Computed values

PBE0-D3(BJ) on r2SCAN+rVV10 geometries gives the reaction In-O + HBr → In-Br + H-O of one molecule with one In-O bond in vitreous In$_2$O$_3$ (one typical site with d(In–O) = 2.23 Å, CN(attacked In) = 6 O, CN(leaving O) = 4 In, ∠In–O–In = 101°, 103° and 114° to this bond) (remark: a learned potential made the glass) a calculated zone-center band gap of the bare supercell before adding the molecule of 2.91 eV.
PBEsol on HSE06 geometries predicts that the F-Zr pair ($\mathrm{F_{O}}$–$\mathrm{Zr_{Y}}$) in cubic Y$_2$O$_3$ (Ia-3) (charge -1, spin 1/2, on the Y site with 6 O at a mean 2.28 Å, about C1 symmetry, nucleus: Zr with 5 O at 2.07 to 2.44 Å, part of the defect, 3.94 Å from the atom with the most spin) (remark: hardly checked against measurements for such a metal; the isotropic part is numerically unsure by about 3 MHz; the isotropic part lacks core polarization) has an isotropic ⁹¹Zr HFCC of 0.77 MHz.
harmonic transition-state theory on optB88-vdW//rev-vdW-DF2 predicts that the reaction Ru(Me-amd)2(CO)2* → Ru(Me-amd)(CO)2* + Me-amd* on Ru(0001) precovered with 4.4 C2H5 per nm² (1.59 nm² cell, Me-amd: N,N'-dimethylacetamidinate) (remark: the same calculation in rev-vdW-DF2 missed its lab check on clean surfaces' barriers; the layer rearranges into a higher form than its reference, and a lower one may exist; the search may have missed a lower arrangement of the layer; DFT didn't follow the whole path; may be too fast, as any rise to the separated fragments isn't counted) has a log10(k$_f$/s⁻¹) at 200 °C of 10.3, a log10(k$_f$/s⁻¹) at 300 °C of 10.9, a log10(k$_f$/s⁻¹) at 400 °C of 11.3 and a common logarithm of the reaction probability per surface collision from the gas phase at 300 °C, layer blocking not included of 0.0.
HSE06 hybrid DFT gives La on Zr's site next to Si on Hf's site in HfZrO4 (Pc) (polar orthorhombic phase, Hf and Zr in alternate (001) planes, charge 0, spin 1/2, about C1 symmetry, nucleus: O with 1 Si at 1.70 Å, 2 Zr at 2.27 to 2.41 Å and 1 Hf at 2.71 Å, 2.59 Å from the atom with the most spin) (remark: a lower, rearranged state exists) an atomic p spin population ρ$_p$ (PAW sphere) of 0.017 electrons.